DFT results

KCaBr3 (potassium calcium bromide) [Pnma] was studied in r²SCAN+rVV10, where its Ca quadrupolar coupling constant CQ (absolute value) equals 0.338 MHz and its highest pure quadrupole resonance frequency of calcium equals 0.072 MHz.

Within r²SCAN+rVV10, BiCu2Te2 [P63/mmc] is found to have a Cu quadrupolar coupling constant CQ (absolute value) of 10.0 MHz, a highest pure quadrupole resonance frequency of copper of 5.01 MHz, an electric field gradient (EFG) Vzz at tellurium nuclei of 7.63 ×10²¹ V/m² and a quadrupole asymmetry parameter for tellurium of 0.00.

Ni3Sn2As2 [R-3m] was studied in DFT (r2SCAN), where its As quadrupolar coupling constant CQ (absolute value) equals 113 MHz and its highest pure quadrupole resonance frequency of arsenic equals 56.5 MHz.

BaZr(PO4)2 [P-3] was studied in DFT (r2SCAN), where its Zr quadrupolar coupling constant CQ (absolute value) equals 21.6 MHz, its highest pure quadrupole resonance frequency of zirconium equals 6.47 MHz, its electric field gradient (EFG) Vzz at phosphorus nuclei equals -3.12 ×10²¹ V/m² and its quadrupole asymmetry parameter for phosphorus equals 0.00.

Within DFT (r2SCAN), Sr2CuTiSe5 [Cmc21] is found to have a Ti quadrupolar coupling constant CQ (absolute value) of 21.6 MHz and a highest pure quadrupole resonance frequency of titanium of 4.61 MHz.

Ti3Zn2Al [P4/mmm] was studied in DFT (r2SCAN), where its Al quadrupolar coupling constant CQ (absolute value) equals 8.93 MHz and its highest pure quadrupole resonance frequency of aluminum equals 2.68 MHz.

SrAl3Ge3 [R-3] was studied in DFT (r2SCAN), where its Al quadrupolar coupling constant CQ (absolute value) equals 0.886 MHz, its highest pure quadrupole resonance frequency of aluminum equals 0.256 MHz, its electric field gradient (EFG) Vzz at germanium nuclei equals 4.34 ×10²¹ V/m², its quadrupole asymmetry parameter for germanium equals 0.79, its Ge quadrupolar coupling constant CQ (absolute value) equals 20.6 MHz and its highest pure quadrupole resonance frequency of germanium equals 3.24 MHz.

CaSc2Ga3 [P4/mmm] was studied in DFT (r2SCAN), where its Sc quadrupolar coupling constant CQ (absolute value) equals 6.48 MHz and its highest pure quadrupole resonance frequency of scandium equals 1.39 MHz.

C12H15ClN2OS [P-1] was studied in r²SCAN+rVV10, where its S quadrupolar coupling constant CQ (absolute value) equals 36.7 MHz, its highest pure quadrupole resonance frequency of sulfur equals 19.9 MHz, its electric field gradient (EFG) Vzz at chlorine nuclei equals 34.3 ×10²¹ V/m², its quadrupole asymmetry parameter for chlorine equals 0.09, its Cl quadrupolar coupling constant CQ (absolute value) equals 67.8 MHz and its highest pure quadrupole resonance frequency of chlorine equals 33.9 MHz.

Within DFT (r2SCAN), CrMnFeGa [I-4m2] is found to have a Mn quadrupolar coupling constant CQ (absolute value) of 7.39 MHz, a highest pure quadrupole resonance frequency of manganese of 2.22 MHz, an electric field gradient (EFG) Vzz at iron nuclei of 5.16 ×10²¹ V/m², a quadrupole asymmetry parameter for iron of 0.00, an electric field gradient (EFG) Vzz at gallium nuclei of -1.77 ×10²¹ V/m² and a quadrupole asymmetry parameter for gallium of 0.00.

Within DFT (r2SCAN), Sc2Pd6Ga [R-3m] is found to have a Pd quadrupolar coupling constant CQ (absolute value) of 149 MHz, a highest pure quadrupole resonance frequency of palladium of 44.0 MHz, an electric field gradient (EFG) Vzz at gallium nuclei of -8.30 ×10²¹ V/m², a quadrupole asymmetry parameter for gallium of 0.00, a Ga quadrupolar coupling constant CQ (absolute value) of 34.3 MHz and a highest pure quadrupole resonance frequency of gallium of 17.2 MHz.

BaEu [P4/nmm] was studied in DFT (r2SCAN), where its Eu quadrupolar coupling constant CQ (absolute value) equals 98.3 MHz and its highest pure quadrupole resonance frequency of europium equals 29.5 MHz.

BaPdAuSb2 [P21/m] was studied in r²SCAN+rVV10, where its Pd quadrupolar coupling constant CQ (absolute value) equals 36.0 MHz and its highest pure quadrupole resonance frequency of palladium equals 10.8 MHz.

Ti2MoRh [P4/mmm] was studied in DFT (r2SCAN), where its Mo quadrupolar coupling constant CQ (absolute value) equals 4.53 MHz, its highest pure quadrupole resonance frequency of molybdenum equals 1.36 MHz, its electric field gradient (EFG) Vzz at rhodium nuclei equals -6.48 ×10²¹ V/m² and its quadrupole asymmetry parameter for rhodium equals 0.00.

BaSr2Al6 [P6/mmm] was studied in DFT (r2SCAN), where its Sr quadrupolar coupling constant CQ (absolute value) equals 7.43 MHz, its highest pure quadrupole resonance frequency of strontium equals 1.24 MHz, its electric field gradient (EFG) Vzz at aluminum nuclei equals 2.06 ×10²¹ V/m², its quadrupole asymmetry parameter for aluminum equals 0.35, its Al quadrupolar coupling constant CQ (absolute value) equals 7.30 MHz and its highest pure quadrupole resonance frequency of aluminum equals 2.14 MHz.

Pt6ZnBi [P4/mmm] was studied in DFT (r2SCAN), where its Bi quadrupolar coupling constant CQ (absolute value) equals 117 MHz and its highest pure quadrupole resonance frequency of bismuth equals 19.4 MHz.

Ba4Ir2CuZn [P-6m2] was studied in r²SCAN+rVV10, where its Zn quadrupolar coupling constant CQ (absolute value) equals 29.0 MHz and its highest pure quadrupole resonance frequency of zinc equals 8.71 MHz.

Within DFT (r2SCAN), KLiSn [I4/mmm] is found to have a Li quadrupolar coupling constant CQ (absolute value) of 0.211 MHz, a highest pure quadrupole resonance frequency of lithium of 0.117 MHz, an electric field gradient (EFG) Vzz at tin nuclei of -1.02 ×10²¹ V/m² and a quadrupole asymmetry parameter for tin of 0.00.

Within r²SCAN+rVV10, BaBe2SnCl8 [R-3] is found to have a Be quadrupolar coupling constant CQ (absolute value) of 0.102 MHz, a highest pure quadrupole resonance frequency of beryllium of 0.051 MHz, an electric field gradient (EFG) Vzz at tin nuclei of -1.43 ×10²¹ V/m² and a quadrupole asymmetry parameter for tin of 0.00.

Within DFT (r2SCAN), ScNbPt6 [P4/mmm] is found to have a Nb quadrupolar coupling constant CQ (absolute value) of 2.35 MHz and a highest pure quadrupole resonance frequency of niobium of 0.391 MHz.

InTaOBr2Cl2 [C2] was studied in r²SCAN+rVV10, where its Ta quadrupolar coupling constant CQ (absolute value) equals 4532 MHz, its highest pure quadrupole resonance frequency of tantalum equals 963 MHz, its electric field gradient (EFG) Vzz at oxygen nuclei equals -1.00 ×10²¹ V/m², its quadrupole asymmetry parameter for oxygen equals 0.98, its O quadrupolar coupling constant CQ (absolute value) equals 0.619 MHz and its highest pure quadrupole resonance frequency of oxygen equals 0.164 MHz.

Ba2PdPt3Ga4 [P-4m2] was studied in DFT (r2SCAN), where its Pd quadrupolar coupling constant CQ (absolute value) equals 178 MHz and its highest pure quadrupole resonance frequency of palladium equals 53.4 MHz.

Within r²SCAN+rVV10, Rb2CaSn2S4 [C2/m] is found to have a Ca quadrupolar coupling constant CQ (absolute value) of 0.983 MHz, a highest pure quadrupole resonance frequency of calcium of 0.208 MHz, an electric field gradient (EFG) Vzz at tin nuclei of -14.6 ×10²¹ V/m² and a quadrupole asymmetry parameter for tin of 0.05.

FrPtAtO6 [P312] was studied in DFT (r2SCAN), where its O quadrupolar coupling constant CQ (absolute value) equals 9.17 MHz and its highest pure quadrupole resonance frequency of oxygen equals 2.59 MHz.